Calculated properties

We ran HSE06 on substitutional As at the SiO$_{2}$/Si(111) interface, Si site, abrupt interface model (1.95×10¹⁴/cm²) (remark: energies inside the oxide are probably several eV too high; an idealized interface; this method failed its lab check) and found that its relative energy E$_{rel}$ on an interior Si lattice site (main interface site taken as zero) is 0.09 eV, its energy difference ΔE (substitutional site in the 2nd Si atomic plane minus main interfacial site) is 0.00 eV and its relative energy (Si site in bulk-like SiO$_{2}$ vs. main interface site) is 6.33 eV.

We ran r2SCAN on interfacial Pt_Ti in Ti$_{5}$Si$_{3}$(0001)/Si(111) (1.95×10¹⁴/cm²) (remark: another sort of site lies lower; the contact is strongly strained; a lone dopant may differ; an idealized interface; this method failed its lab check) and found that its relative energy E$_{rel}$ on an interior Si lattice site (main interface site taken as zero) is 1.89 eV, its energy difference ΔE for Ti-site substitution in the first Ti$_{5}$Si$_{3}$ atomic layer, measured from the main interface site is 0.00 eV, its E(Ti site, Ti$_{5}$Si$_{3}$ atomic layer 3) − E(main interface site) is 1.04 eV, its ΔE (main interface site → interstitial site in bulk Ti$_{5}$Si$_{3}$) is 0.58 eV and its relative energy (Ti site in bulk-like Ti$_{5}$Si$_{3}$ vs. main interface site) is 1.15 eV.